First-principles data

[DFT-r2SCAN] TiV4Mo3 (P4/mmm): density of states within about 0.2 eV of the Fermi level = 1.250 states/eV per atom
[DFT-r2SCAN] In2NiPdTi2Zn2 (P-4m2, no. 115): density = 8.212 g/cm³, mean distance to the nearest neighbour = 2.713 Å, lattice constant a = 4.441 Å, lattice constant c = 6.371 Å, mean distance from the Ti site to its 14 nearest neighbours = 2.914 Å
[MACE-MPA-0 (machine-learned potential)] ordered ZrHf0.5Ti1.5O (Imm2, no. 44): shear modulus (Hill average) = 58.43 GPa, Young's modulus (Hill average) = 153.8 GPa, highest zone-centre vibration of the computed cell = 428.9 cm⁻¹, energy of mixing from ZrTi2O and ZrHf2O in the Cmmm structure = 8.705 meV/atom, Poisson's ratio (Hill average) = 0.316, longitudinal speed of sound in a polycrystal = 5.516 km/s
[DFT-HSE06] GeMg2O4 (Imma, no. 74), at 16 GPa: calculated smallest direct gap = 5.355 eV [experiment: GeMg2O4 (spinel, Fd-3m): optical gap 5.1 eV (film, spectroscopic ellipsometry)]
[DFT-PBEsol] CsAgCaTe2 (I-4m2): mean electron effective mass = 0.19 electron masses
[DFT-PBEsol] BaCuGaPd (R3m, no. 160), -1.5% biaxial strain in the (0001) plane: lowest optical phonon at the zone centre (negative if imaginary) = 50.88 cm⁻¹
[MACE-MPA-0+D3(BJ) (machine-learned potential)] Bi2O6PbSn (R3, no. 146) (remark: without LO-TO splitting): highest zone-center phonon frequency = 519 cm⁻¹
[DFT-PBEsol] Ag2HgSe3SiTe (Cm, no. 8): volume = 26 Å³ per atom